Calculated properties

Calculations on v(Zn) in B4 ZnO (charge +1, spin 3/2, about C3v symmetry, nucleus: Zn with 4 O at 1.94 to 2.01 Å, 2.01 Å from the atom with the most spin, mean of 3 alike) with r²SCAN on HSE06 geometries (remark: the isotropic part lacks core polarization) yield an a_iso(⁶⁷Zn) of -7.29 MHz and a ⁶⁷Zn anisotropic hyperfine constant b (A∥ = a + 2b) of 0.92 MHz.

With DFT-HSE06, we obtain for Ir(Ga) in ZnGaInO4 (P2/m) (Ga and Zn ordered in rows, charge +1, spin 1/2, about Cs symmetry, nucleus: Zn with 4 O at 1.95 to 2.05 Å, 3.45 Å from the atom with the most spin, mean of 2 alike) (remark: the isotropic part lacks core polarization) an a_iso(⁶⁷Zn) of 6.95 MHz and a ⁶⁷Zn anisotropic hyperfine constant b (A∥ = a + 2b) of 0.95 MHz.